{"formula": "YScSbSe", "sg": "R3m", "xc": "r2SCAN", "formation energy [eV per atom]": -1.57}
{"formula": "Li4Cu2NbVS8", "sg": "P-4m2", "xc": "HSE06", "formation energy [eV per atom]": -1.08}